Simulation summary

1. Al3 Ni1 Pt1 [P3m1]: MACE-MPA-0 (machine-learned potential) shear modulus (Hill average) 75.24 GPa, Young's modulus (Hill average) 192.9 GPa, elastic constant C11 226.9 GPa, elastic constant C12 95.38 GPa, elastic constant C13 97.33 GPa, elastic constant C33 304.1 GPa
2. Ge1 Hf1 O4 [Pc]: MACE-MPA-0+D3(BJ) (machine-learned potential) shear modulus (Hill average) 84.78 GPa, Young's modulus (Hill average) 221.6 GPa, highest zone-centre vibration of the computed cell 758.6 cm⁻¹, Poisson's ratio (Hill average) 0.307, longitudinal speed of sound in a polycrystal 6.060 km/s, transverse speed of sound in a polycrystal 3.198 km/s
3. As2 In5 P2 Sb1 [I-4m2]: PET-MAD-S 1.6 (machine-learned potential) shear modulus (Hill average) 25.10 GPa, Young's modulus (Hill average) 65.52 GPa, elastic constant C11 94.57 GPa, elastic constant C12 27.84 GPa, elastic constant C13 45.38 GPa, elastic constant C33 77.64 GPa
4. Ag4I3Br [Pm-3m]: SevenNet-0 (machine-learned potential) shear modulus (Hill average) 10.13 GPa, Young's modulus (Hill average) 27.90 GPa, highest zone-centre vibration of the computed cell 85.89 cm⁻¹, energy of mixing from AgBr and AgI in the Fm-3m structure -1.314 meV/atom, Poisson's ratio (Hill average) 0.378, longitudinal speed of sound in a polycrystal 2.804 km/s
5. Se1 Zn1 [P4/nmm]: LDA shear modulus (Hill average) 19.94 GPa, Young's modulus (Hill average) 48.95 GPa, elastic constant C11 98.15 GPa, elastic constant C12 15.62 GPa, elastic constant C13 18.94 GPa, elastic constant C33 24.14 GPa [experimental value: Se1 Zn1 (F-43m): shear modulus 29.1 GPa; Se1 Zn1 (zincblende, F-43m): Young's modulus 67 GPa]
6. Bi1 Sb3 Se2 Te4 [Pm]: MACE-MPA-0+D3(BJ) (machine-learned potential) shear modulus (Hill average) 17.81 GPa, Young's modulus (Hill average) 45.44 GPa, Poisson's ratio (Hill average) 0.276
7. zinc-blende GaAs: PBEsol shear modulus (Hill average) 41.83 GPa, Young's modulus (Hill average) 104.9 GPa, elastic constant C11 110.3 GPa, elastic constant C12 51.60 GPa, elastic constant C44 53.06 GPa, Poisson's ratio (Hill average) 0.254 [experimental value: shear modulus 48.7 GPa, Young's modulus 120 GPa (zincblende), C11 119 GPa (zincblende, 300 K, recommended value), C12 53.8 GPa (zinc blende, 300 K), C44 60 GPa (cubic), Poisson's ratio 0.24]
8. Fe3 Hf1 Mn3 Si6 [P2]: PET-OMat-S (machine-learned potential) (remark: not the ground state) shear modulus (Hill average) 110.4 GPa, Young's modulus (Hill average) 272.4 GPa, highest zone-centre vibration of the computed cell 455.7 cm⁻¹, Poisson's ratio (Hill average) 0.233, longitudinal speed of sound in a polycrystal 6.773 km/s, transverse speed of sound in a polycrystal 3.995 km/s